scheelite-type GeO₄Th, temp. 600 K / DFT-r2SCAN / κ_L ∥ a (within one 100 nm grain): 3.4 W/m·K / lattice contribution to the thermal conductivity along b within one grain of size 100 nm: 3.4 W/m·K / phonon thermal conductivity in the c direction inside one 100 nm grain: 2.9 W/m·K
rhombohedral N₂NaTa (R3̄m, No. 166) / DFT-r2SCAN (remark: has imaginary modes) / largest imaginary phonon frequency: -55 1/cm / ω_max: 719 1/cm
M-type HoO₄Ta / DFT-r2SCAN (remark: without LO-TO splitting) / highest phonon wavenumber at q = 0 (without LO–TO splitting): 823 1/cm
tetragonal CaLa₂Se₄ (I4̄2d, No. 122) / r2SCAN+rVV10 and r2SCAN / position of the strongest infrared absorption band: 126 1/cm / integrated intensity of the strongest infrared absorption band: 638 km/mol / IR intensity summed over all modes: 2345 km/mol / highest polar longitudinal optical phonon frequency: 230 1/cm